Calculated properties

* intermetallic RhCoAl<sub>2</sub> in P4/mmm, No. 123, ordered, space group P4/mmm, 67% unlike pairs: DFT-PBEsol crystal density 7.305 g/cm^3, mean nearest-neighbour (NN) spacing 2.502 Å, a-axis length 5.819 Å, lattice parameter c 5.795 Å
* vanadium tungsten selenide VW<sub>3</sub>Se<sub>8</sub> in Imm2, No. 44: r²SCAN+D3(BJ) crystal density 8.397 g/cm^3, mean nearest-neighbour (NN) spacing 2.510 Å, a-axis length 3.305 Å, cell parameter along the b axis 25.79 Å, lattice parameter c 5.729 Å, average of the 6 shortest interatomic distances from the V site 2.484 Å
* LuTaN2 in P63/mmc: DFT (r2SCAN) crystal density 13.71 g/cm^3, mean nearest-neighbour (NN) spacing 2.254 Å, a-axis length 3.138 Å, lattice parameter c 10.91 Å, average of the 6 shortest interatomic distances from the Ta site 2.240 Å
* intermetallic Cu<sub>3</sub>Ag in P6<sub>3</sub>/mmc, No. 194: DFT (r2SCAN) crystal density 9.539 g/cm^3, mean nearest-neighbour (NN) spacing 2.571 Å, a-axis length 5.297 Å, lattice parameter c 4.277 Å, average of the 12 shortest interatomic distances from the Ag site 2.657 Å